Simulation summary

formula & case & method & remark & result \\
\hline
wurtzite CoO(0001) with 5.7 bridging OH per nm² (a model of native cobalt oxide) & reaction RuCpEt(CO)2 → Ru(C5H5)Et(CO)* + CO (RuCpEt(CO)2 = dicarbonyl(cyclopentadienyl)(ethyl)ruthenium), 1.40 nm² supercell & r²SCAN+rVV10 & other bonds change too & d(Ru–O) of the new bond in the product 2.08 angstrom \\
non-crystalline HfO$_2$ with 6.7 surface OH groups per square nanometer & reaction MoCl5 → MoCl4* + Cl* at a full inhibitor layer of acetylacetone (enol) (bound by Hacac + OH* → C5H7O2* + H2O; 3.3 per nm²), less one molecule per cell,, cell footprint 1.19 nm², gas pressure set to 10 Pa & transition-state theory on optB88-vdW//r²SCAN+rVV10 & not checked against measurements; from a constrained structure, not a true saddle; one patch of a glass that a learned potential made; other bonds change too; the inhibitors move aside, over an unknown barrier; the product can fall back, so it assumes a further step that takes 1 s; the top may be a constrained point on the way into the layer; with estimated vibrations & base-10 logarithm of the per-site net rate in s⁻¹ at 250 °C, assuming no competing reactions 2.2 \\
amorphous SiO2 with 4.1 OH per nm² & SiH2I2 adsorbed on a full inhibitor layer of (dimethylamino)trimethylsilane (bound by SiMe3(NMe2) + H* → SiC3H9* + C2H7N; 2.8 per nm²), 1.45 nm² cell, gas at 10 Pa & transition-state theory on optB88-vdW//r²SCAN+rVV10 & not checked against measurements; one patch of a glass that a learned potential made; the slab has a lower form; with estimated vibrations & lg θ$_{eq}$ for molecular adsorption at 400 °C, with no reactions considered -9.6 \\
clean Ru(0001) & reaction Ir(MeCp)(chd) → Ir(chd)* + MeCp* (Ir(MeCp)(chd) = (1,3-cyclohexadiene)(methylcyclopentadienyl)iridium), cell footprint 1.01 nm², gas pressure set to 10 Pa & transition-state theory on r²SCAN+rVV10 & this method missed its lab check on sticking probabilities; a higher saddle may lie on the way; crowded by its periodic images & log10 of the reverse rate constant in s⁻¹ at 250 °C 4.4; log10 of the reactive sticking probability at 250 °C 0.0 \\
a-Si$_3$N$_4$ surface at coverages of 4.3 nm⁻² for F and 4.3 nm⁻² for NH & reaction Hf(MeCp)2Me(OMe) → Hf(MeCp)2(OMe)* + Me* (opening one of the surface's Si-N bonds; Hf(MeCp)2Me(OMe) = methoxo(methyl)bis(methylcyclopentadienyl)hafnium), 1.16 nm² supercell & r²SCAN+rVV10 & its edge-sharing tetrahedra may be unusually reactive; one patch of a glass that a learned potential made; the slab has a lower form & d(Hf–N) of the new bond in the product 2.13 angstrom; d(C–Si) of the new bond in the product 1.86 angstrom \\
amorphous MoO$_3$ slab with a surface OH density of 4.1 per nm², modeling the native oxide on molybdenum & reaction O-H* + Ru(PhEt)(Et-chd) → O-Ru(PhEt)(Et-chd·H)* (Ru(PhEt)(Et-chd) = (1-ethyl-1,4-cyclohexadiene)(ethylbenzene)ruthenium), 1.46 nm² supercell & optB88-vdW//r²SCAN+rVV10 & r2SCAN+rVV10 missed its lab check on barriers; a lower path may exist; from a constrained structure, not a true saddle; one patch of a glass that a learned potential made & activation energy E$_a$ referenced to the adsorbed state 1.66 eV; E$_{TS}$ − E(separated reactants) -0.73 eV \\
clean TiN(100) & reaction RuO4 → RuO3* + O* at a full inhibitor layer of benzaldehyde (bound by benzaldehyde → benzaldehyde*; 2.2 per nm²), less one molecule per cell,, 1.78 nm² supercell & rev-vdW-DF2//r²SCAN+rVV10 & not checked against measurements; from a constrained structure, not a true saddle; its electronic state is in doubt & E$_{TS}$ − E(separated reactants) -5.65 eV; shift of the transition-state energy by the inhibitor, inhibited less uninhibited surface, each at its best site -0.04 eV \\
native oxide of tungsten, modeled as amorphous WO$_3$ with 4.1 OH per nm² & reaction Mo(MeCp)(CO)2(NO) → Mo(CO)2(NO)* + MeCp* (Mo(MeCp)(CO)2(NO) = dicarbonyl(methylcyclopentadienyl)(nitrosyl)molybdenum), 1.46 nm² supercell & HSE06-D3(BJ)//r²SCAN+rVV10 & not checked against measurements; one patch of a glass that a learned potential made & final-state energy with products adsorbed, relative to reactants at infinite separation 0.38 eV \\
hydroxylated hexagonal La2O3(0001), with 10.0 OH per nm² & bis(ethylcyclopentadienyl)ruthenium adsorbed on a full inhibitor layer of aniline (bound by aniline + OH* → C6H6N* + H2O; 3.3 per nm²), 1.20 nm² cell & transition-state theory on optB88-vdW//r²SCAN+rVV10 & not checked against measurements; the slab has a lower form; the surface has many forms, and lower ones may exist; with estimated vibrations & activation energy of non-dissociative desorption at 250 °C (Arrhenius) 0.88 eV; log10(k$_{des}$/s⁻¹) for molecular desorption at 150 °C 7.7; log10(k$_{des}$/s⁻¹) for molecular desorption at 250 °C 9.8; log10(k$_{des}$/s⁻¹) for molecular desorption at 350 °C 11.1 \\
bare Mo(110) & reaction [C8H17O3P]H* + MoCl5 → [C8H17O3P]MoCl4* + HCl at a full inhibitor layer of octylphosphonic acid (bound by OctPO3H2 → PC8H18O3* + ½ H2; 5.9 per nm²), less one molecule per cell,, 1.54 nm² cell & rev-vdW-DF2//r²SCAN+rVV10 & not checked against measurements; the reference layer relaxed to a lower form & net reaction energy with reactants and products at infinite separation 0.71 eV \\
clean Ir(111) & reaction RuCp2 → Ru(C5H5)* + C5H5* (RuCp2 = bis(cyclopentadienyl)ruthenium), 1.02 nm² supercell & optB88-vdW//r²SCAN+rVV10 & r2SCAN+rVV10 missed its lab check on barriers; from a constrained structure, not a true saddle & E$_{TS}$ − E(separated reactants) -0.47 eV \\
clean Cu(111) & RuO4 adsorbed on a full inhibitor layer of 1-octanethiol (bound by OctSH → C8H17S* + ½ H2; 6.1 per nm²), 1.48 nm² supercell & transition-state theory on rev-vdW-DF2//r²SCAN+rVV10 & not checked against measurements; with estimated vibrations & activation energy of non-dissociative desorption at 250 °C (Arrhenius) 0.54 eV; log10(k$_{des}$/s⁻¹) for molecular desorption at 150 °C 8.9; log10(k$_{des}$/s⁻¹) for molecular desorption at 250 °C 10.2; log10(k$_{des}$/s⁻¹) for molecular desorption at 350 °C 11.0 \\
Si$_{0.5}$Ge$_{0.5}$(100)(2×1) at 1 ML Cl coverage (one Cl on each dimer atom) & reaction SiCl4 → SiCl3* + Cl* (opening one of the surface's Si-Ge bonds), cell footprint 1.22 nm², gas pressure set to 10 Pa & transition-state theory on r²SCAN+rVV10 & this method missed its lab check on sticking probabilities; one random arrangement of the alloy; the product can fall back, so it assumes a further step that takes 1 s & base-10 logarithm of the per-site net rate in s⁻¹ at 150 °C, assuming no competing reactions -34.3; base-10 logarithm of the per-site net rate in s⁻¹ at 250 °C, assuming no competing reactions -27.7; base-10 logarithm of the per-site net rate in s⁻¹ at 350 °C, assuming no competing reactions -24.5; base-10 logarithm of the per-site net rate in s⁻¹ at 450 °C, assuming no competing reactions -22.9 \\
bare tetragonal W2N(001), of the β-Mo2N type & HfCl4 adsorbed on a full inhibitor layer of (dimethylamino)trimethylsilane (bound by SiMe3(NMe2) → SiC5H14N* + ½ H2; 2.0 per nm²), less one molecule per cell,, 1.46 nm² cell & r²SCAN+rVV10 & its electronic state is in doubt; the slab has a lower form & shortest adsorbate–surface Cl–W distance (Cl of the adsorbate, W of the surface) 2.48 angstrom; shortest adsorbate–surface Hf–W distance (Hf of the adsorbate, W of the surface) 3.00 angstrom; vertical distance of the precursor's Hf above the undisturbed layer's highest heavy atom -2.7 angstrom; adsorbate net charge from Bader analysis -0.73 e \\
adsorbate-free (111) surface of CoSi$_2$ whose outermost trilayer is Si-Co-Si & reaction Hf(NMe2)4 → C8H23HfN4* + H* (by C-H scission; Hf(NMe2)4 = tetrakis(dimethylamido)hafnium) at a full inhibitor layer of aniline (bound by aniline → C6H6N* + H*; 3.6 per nm²), less one molecule per cell,, cell footprint 1.10 nm², gas pressure set to 10 Pa & transition-state theory on rev-vdW-DF2//r²SCAN+rVV10 & not checked against measurements; an unconfirmed saddle; with estimated vibrations & base-10 logarithm of the unimolecular rate constant from the adsorbed state in s⁻¹ at 250 °C -2.6 \\
clean TiC(100) & reaction Hf(NMe2)4 → Hf(NMe2)3* + NMe2* (Hf(NMe2)4 = tetrakis(dimethylamido)hafnium), cell footprint 1.21 nm², gas pressure set to 10 Pa & transition-state theory on rev-vdW-DF2//r²SCAN+rVV10 & this method missed its lab check on sticking probabilities; crowded by its periodic images & Arrhenius activation energy at 250 °C, relative to the adsorbed state 1.02 eV; base-10 logarithm of the unimolecular rate constant from the adsorbed state in s⁻¹ at 250 °C 3.8; log10 of the reverse rate constant in s⁻¹ at 250 °C 6.5; log10 of the site-normalised forward rate (s⁻¹) at 250 °C, reverse step neglected 3.6 \\
H/Si(100)-(2×1) at one H per dimer atom & reaction Si-H* + MoO2(acac)2 → Si-MoO2(acac)* + Hacac (MoO2(acac)2 = bis(acetylacetonato)dioxomolybdenum), 2.36 nm² supercell & r²SCAN+rVV10 & not checked against measurements & final-state energy with products adsorbed, relative to reactants at infinite separation 0.41 eV; net reaction energy with reactants and products at infinite separation 1.10 eV; gaseous product desorption energy 0.69 eV \\
hydroxylated rutile SnO2(110), with 4.7 terminal OH and 4.7 bridging OH per nm² & MoO2Cl2 adsorbed, 1.29 nm² cell & HSE06-D3(BJ)//r²SCAN+rVV10 & not checked against measurements; sensitive to the slab's thickness & energy of molecular adsorption, with negative values meaning bound -1.14 eV \\
amorphous TiO2 with 4.1 OH per nm² & reaction O-H* + Ru(EtCp)(dmpd) → O-Ru(EtCp)* + Hdmpd (Ru(EtCp)(dmpd) = (2,4-dimethylpentadienyl)(ethylcyclopentadienyl)ruthenium), 1.46 nm² cell, gas at 10 Pa & transition-state theory on optB88-vdW//r²SCAN+rVV10 & r2SCAN+rVV10 missed its lab check on sticking probabilities; a lower path may exist; an upper limit; one patch of a glass that a learned potential made & base-10 logarithm of the per-site net rate in s⁻¹ at 150 °C, assuming no competing reactions 0.1; base-10 logarithm of the per-site net rate in s⁻¹ at 250 °C, assuming no competing reactions 3.5; base-10 logarithm of the per-site net rate in s⁻¹ at 350 °C, assuming no competing reactions 3.8; base-10 logarithm of the per-site net rate in s⁻¹ at 450 °C, assuming no competing reactions 3.3 \\
4H-SiC(0001), with one H on each top Si atom & reaction Mo(PhEt)2 → Mo(PhEt)* + PhEt (Mo(PhEt)2 = bis(ethylbenzene)molybdenum), 0.98 nm² cell, gas at 10 Pa & transition-state theory on HSE06-D3(BJ)//r²SCAN+rVV10 & r2SCAN+rVV10 missed its lab check on sticking probabilities; a lower path may exist; a structure isn't fully relaxed; on the hexagonally stacked one of this polytype's two terraces & log10 of the reactive sticking probability at 250 °C -17.3 \\
bare β-Mo2N(001) & tetrakis(dimethylamido)hafnium adsorbed, cell footprint 1.44 nm², gas pressure set to 10 Pa & transition-state theory on optB88-vdW//r²SCAN+rVV10 & not checked against measurements; its electronic state is in doubt; r2SCAN+rVV10's magnetism here may be an artefact; the slab has a lower form & lg θ$_{eq}$ for molecular adsorption at 250 °C, with no reactions considered 0.0 \\
amorphous InGaZnO$_4$ surface of 6.9 OH/nm² carrying the O-MoOCl$_3$* product of the MoOCl$_4$ step O-H* + MoOCl$_4$ → O-MoOCl$_3$* + HCl & H2 adsorbed, 1.16 nm² supercell & r²SCAN+rVV10 & one patch of a glass that a learned potential made; the precursor's own reaction is doubtful; the reference surface relaxed to a lower form; the slab has a lower form & change in surface dipole moment per simulation cell upon adsorption (positive when its positive end faces outward) -0.05 e Å; zero-point vibrational energy correction to E$_{ads}$ 0.07 eV \\
Cu2O(100) with 5.6 bridging OH per nm² (a model of copper's native oxide), carrying the product of MoCp2H2 → MoH(C5H5)2* + H* & reaction MoH(C5H5)2* + H2 → MoH2(C5H5)* + CpH, 1.43 nm² supercell & r²SCAN+rVV10 & - & d(Mo–H) of the new bond in the product 1.69 angstrom \\
hydroxylated monoclinic ZrO2(-111), with 4.5 bridging OH per nm², carrying the product of O-H* + MoOF4 → O-MoOF3* + HF & reaction MoOF3* + H2 → MoHOF2* + HF, 1.33 nm² cell, gas at 10 Pa & transition-state theory on ωB97M-V//r²SCAN+rVV10 & not checked against measurements; includes a rearrangement of the surface; the saddle may be that of another motion & Arrhenius activation energy at 250 °C, relative to the adsorbed state 1.31 eV; base-10 logarithm of the unimolecular rate constant from the adsorbed state in s⁻¹ at 250 °C -0.3 \\